Compound  Case  Theory  Remark  Result
ε-TaN(10-11) surface reaction Ta(NH)I2(ad) + H(ad) → Ta(NH)I(ad) + HI(ad) (N termination)  -  r2SCAN+rVV10//rev-vdW-DF2  this method puts whole depositions too far uphill  reaction energy (each species adsorbed separately) 2.60 eV
native-oxide model for ruthenium consisting of a disordered RuO2 layer on Ru(0001) with 3.8 OH per square nanometre  reaction MoOCl4 → MoOCl3* + Cl*, A = 1.57 nm² per cell  RPBE//r2SCAN+rVV10  not checked against measurements; its electronic state is in doubt; one patch of a glass that a learned potential made  reaction energy (from the separated reactants to the adsorbed products, with the surface annealed) 0.13 eV
amorphous TiO2 film surface with an areal OH density of 4.1/nm²  reaction O-H* + Mo(NtBu)2(NMe2)2 → O-Mo(NtBu)2(NMe2)* + HNMe2 (Mo(NtBu)2(NMe2)2 = bis(tert-butylimido)bis(dimethylamido)molybdenum), A = 1.46 nm² per cell  HSE06-D3(BJ)//r2SCAN+rVV10  not checked against measurements; one patch of a glass that a learned potential made  reaction energy (from the separated reactants to the adsorbed products) -2.47 eV; reaction energy (from the separated reactants to the separated products) -0.78 eV; desorption energy of the gaseous product 1.69 eV
reaction Ru(acac)* → Ru(CH3C(O)CHC(CH2)O)* + H* on Ru(0001)  acac: acetylacetonate  r2SCAN+rVV10//rev-vdW-DF2  this method puts whole depositions too far uphill  reaction energy (each species adsorbed separately) -0.91 eV
reaction SiHCH3* → CH3* + SiH* on Si/Ti-terminated C54-TiSi2(131) (axes a < b < c)  -  RPBE//rev-vdW-DF2  not checked against measurements  reaction energy (each species adsorbed separately) 0.39 eV
MoO2Cl2* + Si* → MoO2Cl* + SiCl* on Mo(321)  -  RPBE//rev-vdW-DF2  this method puts whole depositions too far uphill  reaction energy (each species adsorbed separately) 0.52 eV
W(110) with a terrace O coverage of 8.0 nm⁻²  etch step *WO + *O → WO2(g) (the W is an adatom, and takes O from the terrace), surface area of 1.13 nm² per cell  r2SCAN+rVV10  not checked against measurements  reaction energy (to the separated products) 5.69 eV; reaction energy (to the adsorbed products, before desorption) 0.10 eV; desorption energy of the gaseous product 5.60 eV; reaction energy (to the adsorbed product in its lowest form found) -0.10 eV; desorption energy of the gaseous product (from its lowest adsorbed form found) 5.79 eV
SiH2I2(a) → SiH2I(a) + I(a) on the Si-terminated (112) face of the tetragonal polymorph of MoSi2  -  r2SCAN+rVV10//rev-vdW-DF2  not checked against measurements  reaction energy (each species adsorbed separately) -1.47 eV
reaction Ni(PF3)* → Ni* + PF3* on Al/Ni-terminated NiAl(110)  -  rev-vdW-DF2  this method puts whole depositions too far uphill  reaction energy (each species adsorbed separately) 0.37 eV
bare Cu(111)  reaction [C2H5S]* + Hf(NMe2)4 → NMe2* + [C2H5S]Hf(NMe2)3 (Hf(NMe2)4 = tetrakis(dimethylamido)hafnium) at a full inhibitor layer of ethanethiol (bound by EtSH → C2H5S* + ½ H2; 6.1 per nm²), 1.48 nm² cell  rev-vdW-DF2//r2SCAN+rVV10  not checked against measurements; a surface atom is drawn up, over an unknown barrier  reaction energy (from the separated reactants to the adsorbed products) 1.45 eV; reaction energy (from the separated reactants to the separated products) 1.59 eV
dissociation of adsorbed CH3C(O)2CHC(CH3)O into adsorbed acetylacetonate and adsorbed O on Rh(111)  acac: acetylacetonate  optB88-vdW//rev-vdW-DF2  not checked against measurements  reaction energy (each species adsorbed separately) -0.87 eV
the reaction Al(CH3CH(CH2)CH3)2Br* → Al(CH3CH(CH2)CH3)2* + Br* on Al/Sc-terminated Al3Sc(111)  -  r2SCAN+rVV10//rev-vdW-DF2  this method puts whole depositions too far uphill  reaction energy (each species adsorbed separately) -0.18 eV
elementary step CH3OH* → CH3* + OH* on Si-terminated RhSi(011) in the MnP structure (b < a < c setting)  -  RPBE//rev-vdW-DF2  not checked against measurements  reaction energy (each species adsorbed separately) -1.80 eV
the reaction SiHI* → SiI* + H* on Si-terminated IrSi(011) (axes b < a < c)  -  rev-vdW-DF2  not checked against measurements; an adsorbate has partly split  reaction energy (each species adsorbed separately) 0.13 eV
amorphous HfO2 film surface with an areal OH density of 6.7/nm²  reaction CH3O3S* + H2O → MeSO3H + OH* at a full inhibitor layer of methanesulfonic acid (bound by MeSO3H + OH* → CH3SO3* + H2O; 4.2 per nm²), A = 1.19 nm² per cell  ωB97M-V//r2SCAN+rVV10  r2SCAN+rVV10 missed its lab check on layers' densities and losses; one patch of a glass that a learned potential made  reaction energy (from the separated reactants to the separated products) 1.19 eV
reaction IrO(cod)* → IrO* + cod* on Ir(111)  cod: 1,5-cyclooctadiene  rev-vdW-DF2  this method puts whole depositions too far uphill  reaction energy (each species adsorbed separately) 0.11 eV